Simulation summary

## the gas-phase reaction V(vinyl)4 → V(vinyl)3 + vinyl
PBE0-D3(BJ) results
d_reactant(V-C), leaving ligand: 1.998 Å
total bond order to the leaving ligand (Wiberg-Mayer analysis): 0.86
reciprocal of the compliance constant of the bond that breaks: 217 N/m
q_Bader(LG), reactant (LG = leaving group): -0.44 e
electronic dissociation energy to unrelaxed fragments: 287 kJ mol⁻¹

## the gas-phase reaction V(nPr)4 → V(nPr)3 + nPr
PBE0-D3(BJ) results
d_reactant(V-C), leaving ligand: 2.011 Å
total bond order to the leaving ligand (Wiberg-Mayer analysis): 0.86
reciprocal of the compliance constant of the bond that breaks: 190 N/m
q_Bader(LG), reactant (LG = leaving group): -0.42 e
electronic dissociation energy to unrelaxed fragments: 264 kJ mol⁻¹

## the gas-phase reaction V(vinyl)Cl3 → VCl3 + vinyl
PBE0-D3(BJ) results
d_reactant(V-C), leaving ligand: 1.957 Å
total bond order to the leaving ligand (Wiberg-Mayer analysis): 0.95
reciprocal of the compliance constant of the bond that breaks: 246 N/m
q_Bader(LG), reactant (LG = leaving group): -0.26 e
electronic dissociation energy to unrelaxed fragments: 243 kJ mol⁻¹

## gas-phase reaction VCp2 → VCp + Cp
PBE0-D3(BJ) results
d_reactant(V-C), leaving ligand: 2.267 Å
total bond order to the leaving ligand (Wiberg-Mayer analysis): 1.17
q_Bader(LG), reactant (LG = leaving group): -0.61 e
electronic dissociation energy to unrelaxed fragments: 518 kJ mol⁻¹

## gas-phase reaction VPh4 → VPh3 + Ph
PBE0-D3(BJ) results
d_reactant(V-C), leaving ligand: 2.004 Å
total bond order to the leaving ligand (Wiberg-Mayer analysis): 0.85
reciprocal of the compliance constant of the bond that breaks: 219 N/m
q_Bader(LG), reactant (LG = leaving group): -0.43 e
electronic dissociation energy to unrelaxed fragments: 294 kJ mol⁻¹